Calculated properties

Task: estimate the HSE06 hybrid DFT result for NiCu3 (space group P4/mmm, tetragonal).
Answer: density of states within about 0.2 eV of the Fermi level 0.337 states/eV per atom and mean Fermi velocity 8.389 10⁵ m/s

Q: What does vdW-DF3-opt1 give for Nb2Pt3 (space group Immm, orthorhombic)?
A: The density of states within about 0.2 eV of the Fermi level is 0.607 states/eV per atom.

Task: estimate the PBEsol+D3(BJ) result for the (100) surface of U2W (space group I4/mmm) (8.5 Å film).
Answer: density of states within about 0.2 eV of the Fermi level 2.318 states/eV per atom

Q: What does r2SCAN meta-GGA give for the Co4NiIn5 (110) surface (space group P4/mmm, tetragonal) (t_film = 8.7 Å)?
A: The density of states within about 0.2 eV of the Fermi level is 0.564 states/eV per atom, the spin polarisation near the Fermi level is -29.01 % and the largest spin moment on one atom is 1.797 μB.

Task: estimate the DFT (PBEsol) result for the Ta11Ru (001) surface (space group Immm, orthorhombic) (t_film = 20.6 Å).
Answer: density of states within about 0.2 eV of the Fermi level 1.011 states/eV per atom

Task: estimate the r2SCAN meta-GGA result for the (001) surface of Ca6Pt5Au (space group Immm) (14.7 Å film).
Answer: density of states within about 0.2 eV of the Fermi level 0.189 states/eV per atom

Task: estimate the DFT (PBEsol) result for the Co5Pd (10-10) surface (space group P-3m1, trigonal) (t_film = 8.8 Å).
Answer: density of states within about 0.2 eV of the Fermi level 1.104 states/eV per atom, spin polarisation near the Fermi level -71.55 % and largest spin moment on one atom 1.961 μB

Q: What does DFT (PBEsol) give for HfTiMo2N4 (space group C2/m, monoclinic)?
A: The density of states within about 0.2 eV of the Fermi level is 0.339 states/eV per atom, the shear modulus (Hill average) is 197.8 GPa, the Young's modulus (Hill average) is 490.5 GPa, the Poisson's ratio (Hill average) is 0.240, the longitudinal speed of sound in a polycrystal is 7.729 km/s and the transverse speed of sound in a polycrystal is 4.521 km/s.

Q: What does r²SCAN+rVV10 give for HfTaNiSi2 (space group C2/m)?
A: The density of states within about 0.2 eV of the Fermi level is 0.447 states/eV per atom.

Q: What does SG4 give for CaRh2GaGe (space group I4mm, tetragonal)?
A: The density of states within about 0.2 eV of the Fermi level is 0.420 states/eV per atom.

Task: estimate the r²SCAN+D3(BJ) result for a two-dimensional crystal of niobium disulphide (NbS2) (space group R3m, rhombohedral) (1-layer-thick film).
Answer: density of states within about 0.2 eV of the Fermi level 0.622 states/eV per atom

Task: estimate the r2SCAN meta-GGA result for PtAu8 (space group I4/mmm, tetragonal).
Answer: density of states within about 0.2 eV of the Fermi level 0.279 states/eV per atom

Q: What does HSE06 hybrid DFT give for the Sc2Cu2Sn (101) surface (space group P4/mbm, tetragonal) (t_film = 7.8 Å)?
A: The density of states within about 0.2 eV of the Fermi level is 0.391 states/eV per atom.

Task: estimate the DFT (PBEsol) result for YNi2Al2 (space group I4/mmm, tetragonal).
Answer: density of states within about 0.2 eV of the Fermi level 0.659 states/eV per atom, shear modulus (Hill average) 39.91 GPa, Young's modulus (Hill average) 107.7 GPa, elastic constant C11 153.1 GPa, elastic constant C12 99.05 GPa and elastic constant C13 102.1 GPa

Q: What does DFT (PBEsol) give for the (100) surface of Sc3Zn7Ga2 (space group C2/m) (12.7 Å film)?
A: The density of states within about 0.2 eV of the Fermi level is 0.710 states/eV per atom.

Q: What does r2SCAN meta-GGA give for the Zr2PdGe2 (100) surface (space group P4/mbm, tetragonal) (t_film = 9.9 Å)?
A: The density of states within about 0.2 eV of the Fermi level is 0.652 states/eV per atom.

Q: What does PBEsol+SOC give for MnCo5 (space group P4/mmm, tetragonal)?
A: The density of states within about 0.2 eV of the Fermi level is 1.433 states/eV per atom, the largest spin moment on one atom is 1.603 μB and the largest orbital moment on one atom, in size is 0.068 μB.

Task: estimate the DFT (PBEsol) result for MnFePdNi (space group P3m1, trigonal) (remark: doubtful).
Answer: density of states within about 0.2 eV of the Fermi level 1.068 states/eV per atom, mean Fermi velocity 2.943 10⁵ m/s, spin polarisation near the Fermi level 0.81 % and largest spin moment on one atom 1.573 μB

Task: estimate the DFT (PBEsol) result for TaPt4 (space group I4/m, tetragonal).
Answer: density of states within about 0.2 eV of the Fermi level 1.025 states/eV per atom, shear modulus (Hill average) 106.2 GPa, Young's modulus (Hill average) 283.6 GPa, elastic constant C11 411.0 GPa, elastic constant C12 210.7 GPa and elastic constant C13 237.6 GPa

Q: What does HSE06 hybrid DFT give for the MgLaPdSi2 (100) surface (space group I-4m2, tetragonal) (t_film = 10.4 Å)?
A: The density of states within about 0.2 eV of the Fermi level is 0.302 states/eV per atom.

Q: What does rVV10 give for a two-dimensional crystal of Zr2TiSe3Te3 (space group Cm, monoclinic) (1-layer-thick film)?
A: The density of states within about 0.2 eV of the Fermi level is 0.299 states/eV per atom.

Q: What does r2SCAN meta-GGA give for a (100) thin film of BaAu3Ge (film thickness ~12 Å, plane indexed on the ordered lattice, Zn replacing the outermost Au atoms)?
A: The density of states within about 0.2 eV of the Fermi level is 0.377 states/eV per atom.

Task: estimate the r²SCAN+SOC result for Sr4Mg5La (space group P4/mmm, tetragonal).
Answer: density of states within about 0.2 eV of the Fermi level 0.929 states/eV per atom

Q: What does MS0 give for the CaRh2GeP (100) surface (space group I4mm, tetragonal) (t_film = 8.0 Å)?
A: The density of states within about 0.2 eV of the Fermi level is 0.536 states/eV per atom.